First-principles data

formula & system & theory & remark & E_B(Ta 4f7/2) (E_F = 0, calibrated to one experimental line) [eV] & ΔBE(Ta 4f7/2) vs. the substrate peak [eV] \\
\hline
bare Ta(110) & surface Ta atom (bonded to 10 Ta, and to Cl of the adsorbate; 0.1 Å above the adsorbate-free surface's top heavy atom; one of 5 alike) beside reacted TaCl5 (split into Cl3Ta (on Ta) and 2 × Cl (on Ta)), coverage 0.81 per nm² & PBEsol ΔSCF on r²SCAN+rVV10 geometries & its lab check passed, but had no case like this; other products may be lower & 22.06 & 0.49 \\